Simulation summary

rutile (TiO₂), point defect Zn(Ti), charge -1, spin 1/2, about Cs symmetry, nucleus: Ti with 6 O at 1.92 to 2.03 Å, 4.52 Å from the atom with the most spin, mean of 2 alike / HSE (remark: this charge is never the stable one) / ⁴⁷Ti principal hyperfine coupling constant (smallest in magnitude) -0.15 MHz / principal titanium-47 hyperfine parameter of intermediate magnitude -0.15 MHz / principal titanium-47 hyperfine parameter of greatest magnitude -0.64 MHz / core correction A1c to the isotropic ⁴⁷Ti HFCC 0.00 MHz